Computed values

Q: What does r2SCAN give for AlGa5In (P4/mmm)?
A: The nearest-neighbour Ga–Al distance is 2.86 Å, the Ga–Ga nearest-neighbor distance is 2.86 Å and the nearest-neighbour In–Ga distance is 2.95 Å.

Task: estimate the r2SCAN result for Rh2NbMg2 (Cmmm).
Answer: nearest-neighbour Nb–Rh distance 2.71 Å and nearest-neighbour Mg–Rh distance 2.72 Å

Task: estimate the r2SCAN result for IrRhMn2Ti2Si2 (P-4m2).
Answer: nearest-neighbour Ti–Mn distance 2.53 Å, nearest-neighbour Ti–Rh distance 2.53 Å, nearest-neighbour Ir–Si distance 2.54 Å and nearest-neighbour Mn–Si distance 2.54 Å

Task: estimate the r2SCAN result for AlZn4Ca2Si3 (P-4m2).
Answer: nearest-neighbour Zn–Si distance 2.38 Å, nearest-neighbour Zn–Al distance 2.55 Å and nearest-neighbour Ca–Si distance 3.12 Å

Task: estimate the r2SCAN+U result for VIn2F4 (Pbam).
Answer: nearest-neighbour V–F distance 2.07 Å and nearest-neighbour In–F distance 2.42 Å

Q: What does r2SCAN give for Mg5AgIn2 (Imm2)?
A: The nearest-neighbour Mg–Ag distance is 2.87 Å and the In–In nearest-neighbor distance is 2.99 Å.

Q: What does r2SCAN give for Zr2Hf3P2 (C2/m)?
A: The nearest-neighbour Hf–P distance is 2.63 Å and the nearest-neighbour Zr–P distance is 2.67 Å.

Q: What does r2SCAN give for Nb5Ba5O14 (P2/m)?
A: The nearest-neighbour Nb–O distance is 2.03 Å and the nearest-neighbour Ba–O distance is 2.86 Å.

Task: estimate the r2SCAN result for La2Pt2In (Cmmm).
Answer: nearest-neighbour Pt–In distance 2.85 Å and nearest-neighbour La–Pt distance 2.99 Å

Q: What does r2SCAN give for IrAc2LiO6 (P2_1/c)?
A: The nearest-neighbour Ir–O distance is 1.95 Å, the nearest-neighbour Li–O distance is 2.06 Å and the nearest-neighbour Ac–O distance is 2.55 Å.

Q: What does r2SCAN give for Cu2Ir2Ni7 (P-1)?
A: The Ni–Ni nearest-neighbor distance is 2.45 Å, the nearest-neighbour Ni–Cu distance is 2.47 Å and the nearest-neighbour Ni–Ir distance is 2.51 Å.

Task: estimate the r2SCAN+rVV10 result for VLiRb2Se4 (Fddd).
Answer: nearest-neighbour V–Se distance 2.28 Å, nearest-neighbour Li–Se distance 2.51 Å and nearest-neighbour Rb–Se distance 3.50 Å

Q: What does r2SCAN+U give for MnBi2TlO6 (P1)?
A: The nearest-neighbour Mn–O distance is 1.93 Å, the nearest-neighbour Tl–O distance is 2.15 Å and the nearest-neighbour Bi–O distance is 2.18 Å.

Q: What does r2SCAN give for Hf5MoSi4 (P4/m)?
A: The Si–Si nearest-neighbor distance is 2.42 Å, the nearest-neighbour Hf–Si distance is 2.68 Å and the nearest-neighbour Mo–Si distance is 2.69 Å.

Task: estimate the r2SCAN result for TiVWIr (F-43m).
Answer: nearest-neighbour Ti–Ir distance 2.66 Å, nearest-neighbour Ti–W distance 2.66 Å and nearest-neighbour V–W distance 2.66 Å

Q: What does r2SCAN+U give for PuTl2O4 (C2/m)?
A: The nearest-neighbour Pu–O distance is 1.84 Å and the nearest-neighbour Tl–O distance is 2.91 Å.